According to HSE06+D3(BJ), VMoS2Se2 [R3m, #160] has a magnetic moment per atom of 0.17 Bohr magnetons per atom.
According to PBEsol, Y3Os2Au [P4/mmm] has a volumetric mass density of 11.60 g/cm^3, an average nearest-neighbor distance ⟨d_NN⟩ of 2.926 Å, a unit cell dimension a of 3.376 Å, a c of 10.61 Å and an average distance from the Os site to its 8 nearest neighbors of 2.917 Å.
At the PBEsol level, Na4GaCl5 [C2/m, #12] (+1% biaxial strain parallel to (001)) shows a directional harmonic mean hole mass ⟨1/m_h*⟩⁻¹ of 2.157 m_0, an elastic strain energy of 0.405 meV/atom and a mean biaxial stress (tension positive) of 0.459 GPa.
According to PBEsol, NbCoAl [P-62m, #189] has a N(E) within ~0.2 eV of E_F of 0.666 states/eV per atom.
According to PBEsol, Sn2Ge3Se3Te2 [R-3m, #166] has a theoretical E_g of 0.00 eV.
At the HSE06+BSE level, LuInCl2Br4 [C2, #5] (in the unit cell of YLuCl2Br4) (remark: doubtful) shows a binding energy E_b of the lowest-energy direct exciton of 1.253 eV, an energy of the lowest optically active exciton of 2.836 eV and a BSE refractive index at 589 nm of 2.013.
At the SCAN level, BeO [P42/mnm] (+1% biaxial strain in the (100) plane) shows a lowest photon energy hν with α ≥ 10 μm⁻¹ of 8.703 eV, a reflectivity R(λ = 589 nm) of 6.343 %, an optical constant n at 589 nm of 1.673, an optical constant k at λ = 589 nm of 0.000, an optical constant n at 193 nm of 1.803 and an optical constant k at λ = 193 nm of 0.000. When unstrained BeO (hexagonal, P63mc) is measured, the refractive index is 1.72 (at 589 nm).
At the TASK level, VW3Se8 [Pmm2, #25] shows a N(E) within ~0.4 eV of E_F of 0.253 states/eV per atom.